Simulation summary

We ran RPBE-D3//r2SCAN+rVV10 on ZnEt2 adsorbed on GaAs(110), with one OH on each top Ga and one H on each top As (coverage 0.74 per nm², intact) (remark: not checked against measurements; the surface is metastable, as it has a lower form) and found that its adsorption energy (negative if bound) is -0.75 eV.
We ran binary-encounter-Bethe (BEB) theory on G0W0 levels//ωB97X-D3(BJ) on gaseous AsMe2(OiPr) (name: isopropoxydimethylarsine) (remark: not checked against measurements) and found that its total ionisation cross section σ_ion for 70 eV electrons is 21.2 Å², its total ionisation cross section σ_ion for 100 eV electrons is 20.5 Å², its total ionisation cross section σ_ion for 200 eV electrons is 16.1 Å², its total ionisation cross section σ_ion for 500 eV electrons is 9.35 Å² and its total ionisation cross section σ_ion for 1000 eV electrons is 5.64 Å².
We ran DD-PBE0 on amorphous indium zinc oxide (In:Zn = 2:1 in atomic ratio) with interstitial fluorine (at a site where it rests at charge -1 as a fluoride ion, with F bonded to Zn at 2.07 Å, Zn at 2.08 Å, Zn at 2.24 Å, Fermi level at the conduction band minimum, against ½F2) (remark: a learned potential made the glass; not checked against measurements; one site in one model) and found that its formation energy in charge state -1 is -2.89 eV.
We ran DD-r2SCAN on Au_{Ti} in rutile (TiO2) (net spin 1 μB at charge 0 and 0 μB at charge -1, in a metastable form at charge 0 and -1) (remark: one charge is never the lowest (negative U); depends on the cell's size; the host also self-traps holes; a lower state was found; such barriers missed their lab check, and real ones can be far lower) and found that its Eb,p (classical, CC diagram, q = -1 before capture) is 0.08 eV and its non-radiative hole-capture barrier by Marcus theory, starting from charge state -1 is 0.06 eV.